Relaxed structures from a DFT study of these cases:
- an O vacancy with added 2 H near the interface of amorphous HfO2 on amorphous Al2O3
- an O vacancy near the interface of amorphous HfO2 on amorphous Al2O3

They can include metastable forms and reference structures, such as a clean host or a free molecule. Learned potentials proposed many of the starting structures, and made any amorphous part.

A periodic cell (Al52H2Hf40O157, charge +2), relaxed in r2SCAN:
251
Lattice="11 0 0 0 11 0 0 0 23.3476" pbc="T T T"
Al 3.305 7.168 0.027
O 0.757 4.517 0.149
Hf 0.055 6.556 0.229
Hf 1.197 9.497 0.347
Hf 4.702 2.295 0.431
O 9.678 3.086 0.519
O 3.759 5.462 0.538
O 2.432 0.164 0.556
O 7.106 7.263 0.633
Hf 8.183 1.839 0.808
Hf 4.523 9.996 0.984
Hf 8.08 8.941 1.099
O 1.742 7.599 1.186
O 10.068 8.234 1.15
O 4.42 7.839 1.332
O 8.593 10.972 1.481
O 7.497 4.987 1.585
O 0.985 1.931 1.676
Hf 5.381 5.827 1.822
O 6.318 9.818 1.827
O 5.085 3.762 1.934
O 4.435 1.153 2.011
O 10.214 5.665 2.031
Hf 0.079 3.764 2.127
O 0.916 9.824 2.377
O 7.104 1.775 2.637
Hf 2.356 0.715 2.744
O 3.475 9.94 2.699
O 1.68 4.391 2.995
Hf 2.92 8.002 3.074
Hf 10.707 8.254 3.132
O 8.455 9.014 3.177
Hf 8.45 5.262 3.324
O 3.946 6.293 3.328
Hf 7.381 10.883 3.364
O 9.552 3.479 3.525
O 6.615 6.461 3.5
Hf 5.287 2.632 3.631
O 1.231 7.11 3.713
O 3.47 1.833 4.114
O 9.45 6.95 4.199
O 7.075 3.959 4.33
O 1.255 0.841 4.425
O 8.979 0.524 4.468
Hf 2.589 5.163 4.533
O 4.494 4.236 4.56
Hf 7.498 7.922 4.733
O 6.414 9.737 4.793
Hf 8.395 2.479 4.993
O 3.228 8.427 5.006
O 10.811 9.103 4.973
O 6.451 1.533 5.112
Hf 10.771 0.067 5.444
O 1.878 3.525 5.524
Hf 5.738 5.535 5.555
O 7.786 5.999 5.703
O 5.774 7.544 5.867
O 4.145 0.211 6.042
Hf 2.62 1.631 6.044
Hf 4.652 9.252 6.023
O 10.295 2.045 6.147
O 10.106 5.116 6.13
O 1.401 6.071 6.067
Hf 10.554 7.196 6.114
O 8.623 8.534 6.264
O 3.882 5.675 6.616
O 1.422 0.021 6.816
O 4.299 2.76 6.842
O 8.156 3.174 6.859
Hf 0.697 4.174 7
Hf 5.643 1.211 7.1
O 7.739 0.81 7.427
Hf 8.419 5.101 7.415
O 0.918 8.191 7.369
O 9.912 10.605 7.404
O 6.331 5 7.463
Hf 7.921 9.825 7.549
Hf 2.621 6.938 7.656
O 5.878 10.114 7.69
O 1.609 2.464 7.821
O 9.587 6.852 7.93
O 3.709 8.702 7.86
Hf 9.43 1.766 8.008
Hf 0.694 9.963 8.338
O 10.095 3.832 8.389
Hf 4.784 4.086 8.37
O 1.491 5.391 8.448
O 3.838 0.813 8.638
O 5.933 2.379 8.753
O 4.101 5.954 9.264
O 0 0.832 9.354
O 8.392 9.258 9.359
Hf 4.291 9.99 9.41
Hf 2.203 1.684 9.596
O 8.21 5.45 9.609
O 3.25 3.527 9.651
O 2.132 10.371 9.759
O 8.858 2.209 9.926
Hf 9.519 7.449 9.859
O 0.036 8.704 9.946
O 2.306 7.344 10.029
O 5.796 8.473 10.04
Hf 2.26 5.223 10.295
O 5.87 0.032 10.391
Hf 9.741 4.007 10.378
O 5.722 4.098 10.446
O 0.871 3.743 10.516
Hf 5.552 2.027 10.747
Al 7.014 5.116 10.885
Hf 4.458 7.202 10.854
O 10.486 5.992 10.955
Hf 7.226 9.648 11.044
O 3.699 1.552 11.227
Hf 10.188 0.854 11.271
O 3.664 9.042 11.265
Hf 1.553 8.951 11.406
O 8.44 7.902 11.507
O 1.253 1.447 11.606
O 8.255 0.291 11.733
H 8.15 4.27 11.738
O 6.293 6.39 11.907
O 10.135 2.8 12.022
O 3.269 5.94 12.026
O 10.956 10.135 12.099
Al 0.888 3.167 12.22
O 6.436 2.107 12.592
Al 2.746 1.214 12.713
Al 10.765 6.215 12.708
O 1.096 7.429 12.799
Al 7.502 7.332 12.939
O 6.811 9.083 12.965
O 0.705 4.767 13.06
Al 8.084 1.378 13.247
H 6.203 5.232 13.246
O 2.108 10.452 13.199
O 2.243 2.892 13.368
O 9.032 6.097 13.389
O 4.234 0.645 13.629
O 9.827 0.828 13.608
Al 2.747 6.6 13.627
O 6.589 4.63 13.92
Al 0.309 10.708 13.861
O 3.531 8.195 13.976
Al 5.602 1.595 14.109
O 8.603 2.869 14.205
Al 8.357 4.593 14.188
Al 3.571 10.023 14.25
O 7.004 0.524 14.454
O 4.412 5.885 14.463
Al 6.813 9.77 14.617
Al 1.521 4.087 14.676
O 6.802 7.275 14.697
O 0.833 1.213 14.902
Al 10.195 2.145 14.895
Al 4.901 7.563 15.017
O 1.966 5.831 15.069
Al 5.322 4.608 15.206
O 10.768 9.665 15.181
O 10.791 3.855 15.309
O 5.179 9.493 15.258
O 5.223 2.812 15.372
O 8.173 9.227 15.613
O 3.054 10.803 15.765
O 8.405 5.218 15.866
Al 8.162 7.395 15.947
Al 2.177 1.34 16.042
O 2.385 3.2 15.989
O 9.945 7.11 16.146
O 9.572 1.245 16.277
Al 9.293 10.441 16.356
Al 10.234 5.21 16.463
Al 0.045 8.482 16.473
O 4.308 7.357 16.674
Al 2.263 6.272 16.812
O 5.837 4.903 16.91
Al 4.323 10.318 17.009
O 1.612 7.942 17.124
Al 5.497 2.396 17.161
O 5.3 0.727 17.305
O 7.234 2.865 17.368
Al 7.616 4.671 17.39
O 0.707 5.538 17.356
O 7.332 7.19 17.509
Al 8.495 1.667 17.582
O 10.34 9.714 17.611
O 8.012 10.985 17.63
O 2.488 1.549 17.744
Al 2.537 3.385 17.787
Al 5.583 7.638 17.842
O 3.183 5.183 17.886
O 9.579 4.393 17.952
O 5.513 9.356 18.028
O 2.947 10.079 18.201
O 4.4 3.17 18.411
Al 4.881 4.986 18.481
Al 2.105 8.664 18.678
Al 6.863 10.261 18.714
O 1.161 3.551 18.939
Al 0.159 5.056 19.041
O 9.134 2.065 19.143
O 7.616 5.144 19.11
O 5.304 6.59 19.194
Al 10.685 10.387 19.228
Al 2.678 0.514 19.258
Al 7.999 6.991 19.305
O 0.847 0.645 19.545
O 9.723 6.896 19.506
O 7.633 8.867 19.526
Al 8.826 3.851 19.613
O 0.669 8.997 19.66
O 3.057 7.932 19.939
O 1.118 6.271 19.961
O 6.702 0.446 20.1
Al 0.99 2.316 20.198
O 2.744 2.004 20.287
O 5.353 4.441 20.278
Al 3.972 3.216 20.407
O 9.447 10.781 20.393
Al 8.272 1.284 20.544
Al 0.002 7.572 20.455
O 3.777 10.658 20.542
O 10.281 4.242 20.553
Al 2.688 6.326 20.785
O 7.85 3.053 20.884
Al 5.715 6.1 21.003
O 7.262 6.989 21.035
O 2.981 4.546 21.125
Al 3.971 8.903 21.146
Al 7.242 8.732 21.241
Al 5.283 0.317 21.263
O 5.069 2.253 21.434
O 5.655 9.387 21.553
Al 6.39 3.498 21.657
O 4.315 6.982 21.725
O 0.478 2.417 21.912
Al 9.557 10.627 22.14
O 0.074 8.105 22.166
O 8.495 1.014 22.317
Al 10.381 3.874 22.355
O 6.375 5.106 22.434
O 1.937 6.359 22.433
O 8.397 9.313 22.451
O 9.446 5.549 22.724
O 3.107 8.976 22.787
Al 2.512 4.572 22.905
O 0.094 10.963 22.897
O 5.182 0.399 23.044
O 2.829 2.805 23.233
Al 1.351 1.551 23.281
O 6.637 2.727 23.307
Al 7.778 5.747 23.321

A periodic cell (Al52H2Hf40O157, charge +2), relaxed in r2SCAN:
251
Lattice="11 0 0 0 11 0 0 0 23.3476" pbc="T T T"
Al 3.317 7.166 0.042
O 0.758 4.508 0.142
Hf 0.075 6.55 0.236
Hf 1.211 9.484 0.345
Hf 4.702 2.279 0.453
O 9.674 3.091 0.509
O 2.444 0.15 0.581
O 3.77 5.454 0.552
O 7.129 7.265 0.621
Hf 8.18 1.845 0.813
Hf 4.523 9.999 1.02
Hf 8.098 8.936 1.088
O 1.773 7.606 1.187
O 10.093 8.238 1.153
O 4.426 7.832 1.365
O 8.605 10.983 1.48
O 7.503 4.991 1.585
O 0.965 1.908 1.678
Hf 5.402 5.801 1.808
O 6.339 9.817 1.798
O 4.443 1.126 2.032
O 5.088 3.745 1.966
O 10.213 5.652 2.028
Hf 0.049 3.739 2.104
O 0.932 9.842 2.374
O 7.112 1.782 2.668
Hf 2.334 0.692 2.76
O 3.499 9.925 2.783
O 1.69 4.364 2.924
Hf 2.961 7.982 3.119
Hf 10.735 8.274 3.134
O 8.47 9.029 3.167
Hf 8.47 5.285 3.326
Hf 7.401 10.882 3.342
O 3.993 6.276 3.376
O 9.546 3.486 3.523
O 6.63 6.49 3.476
O 1.259 7.099 3.646
Hf 5.275 2.608 3.677
O 3.445 1.824 4.117
O 9.469 6.977 4.189
O 7.072 3.999 4.323
O 1.238 0.824 4.44
O 8.956 0.53 4.508
Hf 2.536 5.121 4.468
O 4.457 4.209 4.586
Hf 7.483 7.967 4.728
O 6.351 9.754 4.7
Hf 8.366 2.491 5.004
O 10.819 9.114 4.967
O 3.193 8.305 5.14
O 6.44 1.585 5.199
Hf 5.746 5.575 5.427
Hf 10.751 0.073 5.475
O 1.839 3.53 5.52
O 7.801 6.074 5.678
O 5.76 7.582 5.86
O 1.329 6.073 5.953
Hf 4.656 9.328 6.007
O 4.16 0.278 6.102
Hf 2.612 1.655 6.058
Hf 10.441 7.221 6.132
O 10.301 2.051 6.171
O 10.049 5.122 6.154
O 8.597 8.633 6.246
O 3.894 5.66 6.705
O 1.424 0.045 6.848
O 4.261 2.777 6.855
O 8.16 3.13 6.878
Hf 0.646 4.188 7.005
O 6.335 4.861 7.203
Hf 5.602 1.311 7.278
Hf 8.373 5.083 7.416
Hf 2.554 7.077 7.387
O 0.804 8.247 7.353
O 9.907 10.647 7.427
Hf 7.924 9.847 7.639
O 7.682 0.834 7.677
O 5.88 10.101 7.664
O 3.604 8.852 7.795
O 1.647 2.507 7.861
O 9.478 6.901 7.936
Hf 9.433 1.78 8.045
Hf 4.683 4.31 8.225
O 10.066 3.821 8.398
O 1.3 5.54 8.376
Hf 0.721 10.033 8.388
O 3.96 0.896 8.728
O 5.878 2.706 8.905
O 3.222 6.704 9.311
O 10.989 0.836 9.394
O 8.519 9.275 9.419
Hf 4.302 9.982 9.421
O 8.238 5.385 9.589
O 5.524 5.646 9.602
Hf 2.213 1.76 9.665
O 3.273 3.805 9.659
O 2.151 10.531 9.774
Hf 9.61 7.443 9.877
O 8.876 2.196 9.998
O 0.303 8.543 10
O 5.817 8.568 10.03
Hf 2.057 5.278 10.239
O 5.903 0.034 10.442
Hf 9.686 4.002 10.421
O 0.89 3.604 10.467
Hf 5.57 2.064 10.847
Al 6.835 5.169 10.75
Hf 4.683 7.072 10.782
O 10.656 5.95 10.908
O 3.501 8.849 11.039
Hf 7.272 9.651 11.085
Hf 10.172 0.925 11.32
O 3.666 1.684 11.272
O 5.909 3.895 11.477
O 8.574 7.882 11.53
Hf 1.529 9.078 11.603
O 1.256 1.431 11.681
H 8.26 4.453 11.721
O 8.312 0.25 11.788
O 3.141 6.087 11.863
O 6.371 6.512 11.882
O 10.165 2.844 12.098
O 10.926 10.176 12.14
Al 0.919 3.176 12.235
O 6.473 1.828 12.713
Al 10.78 6.218 12.704
Al 2.762 1.254 12.764
O 1.062 7.482 12.803
H 6.295 4.219 12.894
Al 7.564 7.279 12.945
O 0.792 4.807 13.02
O 6.902 9.066 12.993
O 2.106 10.433 13.236
Al 8.083 1.282 13.361
O 2.258 2.91 13.41
O 9.093 6.093 13.419
Al 2.775 6.578 13.574
O 4.222 0.596 13.65
O 9.839 0.814 13.666
O 6.633 4.524 13.839
O 3.541 8.185 13.936
Al 0.297 10.728 13.919
Al 8.371 4.543 14.14
Al 5.627 1.465 14.21
O 8.623 2.818 14.265
Al 3.585 9.992 14.293
O 4.408 5.852 14.379
O 7.053 0.43 14.633
Al 1.555 4.101 14.689
O 6.809 7.258 14.709
Al 6.847 9.672 14.673
O 0.862 1.211 14.92
Al 10.214 2.146 14.927
Al 4.91 7.513 14.978
Al 5.37 4.576 15.096
O 1.99 5.849 15.056
O 10.787 9.649 15.207
O 10.818 3.866 15.28
O 5.179 9.448 15.263
O 5.208 2.772 15.366
O 8.213 9.157 15.665
O 8.407 5.213 15.831
O 3.06 10.788 15.794
Al 8.185 7.326 15.949
O 2.389 3.2 16.012
Al 2.195 1.34 16.067
O 9.972 7.079 16.167
O 9.622 1.225 16.318
Al 10.256 5.204 16.45
Al 9.295 10.419 16.383
Al 0.053 8.461 16.497
O 4.307 7.306 16.641
Al 2.301 6.273 16.806
O 5.834 4.875 16.852
Al 4.325 10.311 17.038
O 1.626 7.933 17.144
Al 5.499 2.397 17.151
O 5.302 0.722 17.313
O 0.739 5.517 17.345
O 7.241 2.851 17.354
Al 7.614 4.657 17.354
O 7.334 7.154 17.507
Al 8.499 1.655 17.579
O 10.348 9.694 17.635
O 8.015 10.974 17.637
O 2.507 1.546 17.766
Al 2.547 3.39 17.8
Al 5.585 7.612 17.813
O 9.592 4.387 17.935
O 3.195 5.178 17.904
O 5.519 9.331 18.023
O 2.954 10.07 18.225
O 4.417 3.164 18.42
Al 4.903 4.972 18.458
Al 2.108 8.654 18.699
Al 6.866 10.245 18.717
O 1.171 3.544 18.95
Al 0.169 5.05 19.03
O 9.125 2.064 19.144
O 7.612 5.121 19.083
O 5.311 6.576 19.18
Al 10.694 10.38 19.241
Al 2.688 0.508 19.277
Al 8.002 6.971 19.291
O 9.727 6.878 19.503
O 7.648 8.854 19.52
O 0.858 0.638 19.558
Al 8.825 3.845 19.599
O 0.673 8.989 19.682
O 1.124 6.259 19.969
O 3.065 7.923 19.955
O 6.707 0.437 20.103
Al 1.001 2.31 20.206
O 2.754 1.999 20.304
O 5.367 4.434 20.287
Al 3.987 3.211 20.41
O 9.453 10.788 20.398
Al 8.27 1.286 20.547
O 10.28 4.237 20.543
Al 0.003 7.555 20.459
O 3.786 10.65 20.558
Al 2.696 6.314 20.792
O 7.859 3.058 20.897
Al 5.719 6.093 21
O 7.271 6.973 21.026
O 2.995 4.537 21.139
Al 7.26 8.719 21.234
Al 3.989 8.894 21.157
Al 5.294 0.308 21.275
O 5.077 2.245 21.447
O 5.676 9.38 21.547
Al 6.392 3.496 21.665
O 4.33 6.976 21.736
O 0.482 2.413 21.917
Al 9.567 10.636 22.142
O 0.089 8.089 22.172
O 8.493 1.014 22.325
Al 10.386 3.875 22.338
O 6.378 5.105 22.449
O 1.953 6.35 22.445
O 8.418 9.309 22.444
O 9.461 5.552 22.721
O 3.132 8.975 22.801
Al 2.52 4.561 22.915
O 0.111 10.959 22.893
O 5.176 0.385 23.057
Al 1.353 1.537 23.286
O 6.63 2.725 23.323
O 2.831 2.794 23.255
Al 7.793 5.747 23.315

A periodic cell (Al52H2Hf40O157, charge +2), relaxed in r2SCAN:
251
Lattice="11 0 0 0 11 0 0 0 23.3476" pbc="T T T"
Al 3.307 7.165 0.026
O 0.757 4.517 0.145
Hf 0.059 6.557 0.218
Hf 4.707 2.3 0.422
Hf 1.197 9.495 0.35
O 9.679 3.09 0.521
O 3.757 5.464 0.546
O 2.431 0.164 0.552
O 7.107 7.273 0.62
Hf 8.186 1.838 0.806
Hf 4.531 9.997 0.973
Hf 8.092 8.942 1.108
O 1.74 7.595 1.193
O 10.08 8.238 1.153
O 4.424 7.835 1.334
O 8.593 10.972 1.484
O 7.504 5.007 1.585
O 0.984 1.933 1.672
Hf 5.391 5.831 1.815
O 6.321 9.817 1.826
O 5.093 3.768 1.928
O 4.437 1.162 2.003
O 10.233 5.686 2.041
Hf 0.084 3.77 2.12
O 0.931 9.812 2.384
O 7.11 1.779 2.641
Hf 2.352 0.707 2.735
O 3.487 9.944 2.686
O 1.693 4.389 2.984
Hf 2.946 8.007 3.073
Hf 10.74 8.21 3.129
O 8.454 9.016 3.183
Hf 8.454 5.276 3.33
O 3.975 6.302 3.354
Hf 7.376 10.883 3.363
O 9.557 3.494 3.525
O 6.623 6.478 3.5
Hf 5.279 2.636 3.622
O 1.275 7.079 3.722
O 3.474 1.807 4.113
O 9.463 6.957 4.209
O 7.072 3.97 4.321
O 1.236 0.841 4.407
O 8.972 0.526 4.47
Hf 2.572 5.178 4.526
O 4.483 4.234 4.557
Hf 7.507 7.941 4.745
O 6.409 9.752 4.806
Hf 8.403 2.485 4.982
O 3.244 8.464 4.997
O 10.827 9.084 4.966
O 6.44 1.548 5.108
Hf 10.765 0.051 5.436
O 1.855 3.532 5.509
Hf 5.749 5.555 5.505
O 7.797 6.005 5.686
O 5.773 7.551 5.872
Hf 2.588 1.634 6.021
O 4.106 0.214 6.128
O 10.308 2.043 6.139
O 1.41 6.079 6.095
Hf 10.55 7.2 6.14
Hf 4.651 9.258 6.053
O 10.116 5.133 6.151
O 8.621 8.552 6.28
O 3.896 5.639 6.66
O 1.409 0.017 6.803
O 4.249 2.751 6.8
O 8.176 3.184 6.841
Hf 0.703 4.165 7.009
Hf 5.649 1.242 7.074
O 7.742 0.822 7.418
O 6.339 5.016 7.418
Hf 8.416 5.106 7.425
O 0.917 8.191 7.389
O 9.91 10.616 7.407
Hf 7.919 9.84 7.577
Hf 2.604 6.949 7.709
O 5.88 10.149 7.713
O 1.634 2.45 7.837
O 9.565 6.864 7.949
O 3.716 8.706 7.883
Hf 9.435 1.771 8.001
Hf 4.725 4.166 8.236
Hf 0.688 9.976 8.345
O 10.099 3.834 8.391
O 1.563 5.315 8.456
O 5.971 2.512 8.627
O 3.995 0.945 8.856
O 4.128 5.958 9.278
O 0.002 0.835 9.368
O 8.392 9.297 9.394
Hf 4.312 10.01 9.447
O 8.187 5.426 9.624
Hf 2.133 1.692 9.673
O 3.371 3.474 9.686
O 2.149 10.418 9.715
O 8.878 2.191 9.921
Hf 9.5 7.452 9.89
O 0.03 8.704 9.936
O 2.261 7.3 9.987
O 5.788 8.55 10.03
Hf 2.311 5.192 10.32
Hf 9.724 4.005 10.38
O 5.859 0.089 10.492
Hf 5.287 2.07 10.496
O 0.938 3.675 10.514
O 5.725 4.059 10.513
Al 6.996 5.09 10.948
O 10.484 5.971 10.944
Hf 4.511 7.202 10.856
Hf 7.216 9.677 11.085
O 3.633 9.02 11.241
Hf 10.151 0.857 11.285
O 3.553 1.523 11.295
Hf 1.525 8.918 11.411
O 8.451 7.919 11.542
O 1.163 1.415 11.683
H 8.183 4.253 11.73
O 8.206 0.339 11.788
O 6.28 6.479 11.786
O 10.115 2.822 12.024
O 3.273 5.961 12.013
O 10.918 10.108 12.086
Al 0.865 3.163 12.243
O 6.327 2.263 12.673
Al 10.75 6.207 12.707
Al 2.67 1.185 12.782
O 1.079 7.428 12.782
Al 7.46 7.275 12.937
H 6.437 3.258 12.968
O 6.772 9.056 12.972
O 0.714 4.774 13.051
O 2.068 10.405 13.208
Al 8.098 1.361 13.306
O 2.216 2.887 13.393
O 9.03 6.085 13.384
O 9.83 0.808 13.618
Al 2.779 6.573 13.639
O 4.183 0.606 13.653
O 6.638 4.527 13.785
Al 0.287 10.674 13.855
O 3.516 8.183 13.985
Al 5.524 1.544 14.184
O 8.63 2.843 14.218
Al 8.319 4.577 14.176
Al 3.53 9.987 14.267
O 6.959 0.503 14.418
O 4.399 5.898 14.462
Al 6.793 9.74 14.618
Al 1.525 4.079 14.69
O 6.787 7.252 14.707
O 0.839 1.185 14.898
Al 10.214 2.131 14.907
Al 5.434 4.635 15.049
Al 4.893 7.55 15.028
O 1.96 5.824 15.071
O 10.752 9.648 15.188
O 5.184 2.847 15.332
O 10.8 3.841 15.312
O 5.163 9.48 15.271
O 8.163 9.217 15.605
O 3.004 10.756 15.78
O 8.41 5.223 15.857
Al 8.162 7.374 15.94
O 2.363 3.175 16.004
Al 2.166 1.315 16.063
O 9.947 7.103 16.151
O 9.57 1.222 16.277
Al 9.292 10.419 16.355
Al 10.235 5.202 16.455
Al 0.045 8.469 16.48
O 4.308 7.37 16.692
Al 2.263 6.264 16.812
O 5.842 4.89 16.856
Al 4.325 10.318 16.993
O 5.263 0.768 17.142
Al 5.478 2.443 17.104
O 1.615 7.938 17.127
O 7.229 2.852 17.34
Al 7.607 4.652 17.361
O 0.706 5.534 17.355
O 7.334 7.21 17.511
Al 8.48 1.651 17.57
O 10.338 9.705 17.618
O 8.005 10.968 17.628
O 2.483 1.537 17.762
Al 2.537 3.379 17.788
Al 5.59 7.664 17.847
O 9.586 4.376 17.944
O 3.18 5.183 17.892
O 5.53 9.39 18.04
O 2.969 10.075 18.215
O 4.402 3.172 18.401
Al 4.891 4.995 18.436
Al 2.116 8.66 18.676
Al 6.907 10.227 18.745
O 1.165 3.549 18.945
Al 0.157 5.052 19.036
O 9.12 2.055 19.13
O 7.615 5.132 19.082
O 5.316 6.591 19.186
Al 10.692 10.382 19.23
Al 2.683 0.507 19.27
Al 8.003 6.969 19.298
O 9.728 6.876 19.502
O 0.853 0.638 19.564
Al 8.827 3.843 19.594
O 7.653 8.841 19.553
O 0.676 8.99 19.657
O 3.062 7.927 19.941
O 1.121 6.261 19.963
O 6.707 0.44 20.095
Al 1.001 2.314 20.202
O 2.755 2.003 20.292
O 5.366 4.438 20.265
Al 3.985 3.22 20.39
Al 0.006 7.564 20.447
O 9.447 10.778 20.388
Al 8.274 1.286 20.542
O 10.275 4.236 20.548
O 3.782 10.653 20.555
Al 2.692 6.319 20.78
O 7.858 3.055 20.882
Al 5.71 6.09 20.995
O 7.27 6.959 21.041
O 2.995 4.544 21.128
Al 3.977 8.897 21.149
Al 5.291 0.315 21.262
Al 7.247 8.7 21.264
O 5.076 2.253 21.428
Al 6.394 3.499 21.65
O 5.664 9.377 21.559
O 4.321 6.979 21.727
O 0.48 2.417 21.913
Al 9.559 10.623 22.135
O 0.074 8.101 22.16
O 8.497 1.01 22.316
Al 10.378 3.872 22.348
O 6.361 5.1 22.443
O 1.942 6.358 22.431
O 8.406 9.306 22.457
O 9.446 5.548 22.726
O 3.11 8.971 22.791
Al 2.517 4.571 22.904
O 0.093 10.958 22.898
O 5.192 0.402 23.041
O 2.831 2.806 23.235
Al 1.354 1.552 23.278
O 6.645 2.727 23.304
Al 7.774 5.754 23.308
